At the transition-state theory on optB88-vdW//r²SCAN+rVV10 level, tetrakis(dimethylamido)molybdenum adsorbed on a-HfO2 (6.7 OH/nm²) (1.19 nm² cell) (remark: not checked against measurements; a structure isn't fully relaxed; one patch of a glass that a learned potential made) shows an Arrhenius E_des for intact molecular desorption at 250 °C of 1.24 eV, a base-10 logarithm of the rate constant for desorption of the intact molecule in s⁻¹ at 150 °C of 8.5 and a base-10 logarithm of the rate constant for desorption of the intact molecule in s⁻¹ at 250 °C of 11.4.